DFT results

| Compound | Space group | Case | Functional | Remark | Result |
|---|---|---|---|---|---|
| β-Ga2O3 | C2/m | S(O)–In(Ga), spin-1/2 center with net charge +1 and roughly C1 symmetry, on the oxygen site surrounded by 3 Ga at 1.91 Å on average and the gallium site surrounded by 6 O at 2.00 Å on average | r²SCAN on HSE06 geometries | this charge is never the stable one | total gallium spin population 0.00 electrons; total indium spin population 0.04 electrons; total oxygen spin population 0.51 electrons; total sulfur spin population 0.46 electrons |
| InGaZnO4 | P2/m | N(O)–N(O), Ga-Zn row ordering, charge state +2, spin 1, at the O site with 2 Ga and 2 Zn at 1.99 Å on average plus the O site with 3 In and 1 Zn at 2.12 Å on average, approximate C1 symmetry | DD-PBE0 on HSE06 geometries | the ground state is unsure | total gallium spin population 0.06 electrons; total indium spin population 0.04 electrons; total nitrogen spin population 1.65 electrons; total oxygen spin population 0.15 electrons; total zinc spin population 0.09 electrons |
| zinc-blende GaP | F-43m | Ru on Ga's site, charge -1, spin 1, about C3v symmetry | DD-PBE0 on HSE06 geometries | the ground state is unsure | total gallium spin population 0.33 electrons; total phosphorus spin population 0.65 electrons; total ruthenium spin population 1.02 electrons |
| GaN | - | Ir(Ga) center, -1 charge state, S = 3/2, near-C3v symmetry | HSE06 | - | total gallium spin population 0.19 electrons; total iridium spin population 2.01 electrons; total nitrogen spin population 0.80 electrons |